splitting of an adsorbed CN species into atomic C and atomic N, both adsorbed on Ru(10-15) by r2SCAN+rVV10//rev-vdW-DF2 (remark: not checked against measurements) -> reaction energy E_rxn, non-interacting separate adsorbates -0.12 eV
aqueous half-reaction [RuO3(OH)(H2O)] + e⁻ ⇌ [RuO3(OH)(H2O)]⁻ by PBE0-D3(BJ)/SMD//B3LYP-D4 with no outer waters and a literature proton hydration energy (remark: the same calculation in ωB97M-V/SMD missed its lab check; the method's mean absolute error on like measurements is 0.38 V) -> standard potential E° vs. SHE 1.24 V
AlH3Br adsorbed on the Al-terminated Al3Ti(110) surface by rev-vdW-DF2 (remark: some starts fell apart, so it may be short-lived) -> net QTAIM charge on the adsorbate -1.80 e, adsorbate-induced work function change, one adsorbate per 1.4 nm² 0.32 eV, largest harmonic frequency of the adsorbed species 1299 cm^-1
bare W(110), ZrCl4 adsorbed on a full inhibitor layer of (dimethylamino)trimethylsilane (bound by SiMe3(NMe2) → SiC5H14N* + ½ H2; 2.0 per nm²), 1.48 nm² cell by rev-vdW-DF2//r2SCAN+rVV10 (remark: not checked against measurements; the inhibitors move aside, over an unknown barrier) -> molecular ΔE_ads (negative for binding) -1.46 eV
monoclinic ZrO2 in P21/c, C on O's site next to interstitial H, charge 0, spin 1/2, on the O site with 3 Zr at a mean 2.09 Å, about C1 symmetry, nucleus: O with 4 Zr at 2.17 to 2.31 Å, 2.91 Å from the atom with the most spin by r2SCAN on HSE06 geometries (remark: this charge is never the stable one; the sign means little, as η is near 1) -> ¹⁷O C_Q -0.81 MHz
Si2N2O in Cmc21, F on O's site next to O on N's site, in its lowest form at each charge by DD-r2SCAN (remark: not checked against measurements) -> minimum principal component of the elastic dipole tensor for q = 0 (positive = expansive) -12.6 eV, middle principal value of the elastic dipole tensor P_ij at q = 0 (positive = expands the crystal) -6.1 eV, P_1 in the 0 charge state (elastic dipole principal values ordered P_1 ≥ P_2 ≥ P_3, positive for dilatation of the crystal) 6.8 eV
substitutional N on the O site in amorphous In-Zn-O (In:Zn = 2:1), at an O site with original In–O bond lengths of 2.10, 2.18, 2.26 and 2.26 Å by HSE06 hybrid DFT (remark: a learned potential made the glass; not checked against measurements, and a related check on crystals missed; a single hole may be bound too weakly; one site in one model) -> E_c − ε(+/0) -0.25 eV, E_c − ε(0/−) 0.41 eV, ε(+/0) − E_v 2.13 eV, ε(0/−) − E_v 1.47 eV
OH-terminated amorphous Al2O3 (7.2 OH nm⁻²), tetrakis(dimethylamido)molybdenum adsorbed on a full inhibitor layer of (dimethylamino)trimethylsilane (bound by SiMe3(NMe2) + H* → SiC3H9* + C2H7N; 2.7 per nm²), 10 Pa gas pressure, 1.11 nm² cell by transition-state theory on r2SCAN+rVV10 (remark: not checked against measurements; one patch of a glass that a learned potential made; the slab has a lower form; with estimated vibrations) -> lg θ_eq for molecular adsorption at 250 °C, with no reactions considered -9.3
one Na atom on free-standing monolayer 1H-WSe2 with two neighbouring Se vacancies in the upper face, at the transition state for passing through by r2SCAN+rVV10 -> z − z_mid, with z_mid the mid-plane of the sheet -1.24 angstrom, electrons lost by Na according to Bader charge analysis 0.78 e, Hirshfeld spin moment of Na 0.03 μB, N↑ − N↓ 1 μB, shortest sodium–selenium distance 2.45 angstrom, shortest sodium–tungsten distance 2.77 angstrom
gas-phase reaction SiF3CH3 → CH3F + SiF2 by transition-state theory on ωB97M(2)//PBE0-D3(BJ) with Lindemann falloff (remark: the same calculation in ωB97M-V missed its lab check on main-group rates) -> log10 of the rate constant in s⁻¹ at 300 °C in 100 Pa of N2 -32.6
Cu4O3 in Fddd by optB88-vdW//rev-vdW-DF2 (remark: not checked against measurements; open d shells are described poorly without a U) -> harmonic formation enthalpy at 298 K relative to solid Cu and gaseous O2 at 1 bar -0.645 eV/atom
amorphous In-Ga-Zn-O (In:Ga:Zn = 5:1:6), O atom (bonded to 1 In and 3 Zn; to 1 In and 2 Zn without the defect; 3.10 Å from the defect) at an O vacancy (charge 0; the missing O was bonded to 2 In and 2 Zn; nearest metals Zn at 1.7 Å, In at 1.8 Å, In at 2.0 Å, Zn at 2.4 Å and Zn at 3.1 Å) by LAK on r2SCAN geometries (remark: such values missed their lab check; a learned potential made the glass) -> oxygen-17 quadrupolar coupling C_Q 3.62 MHz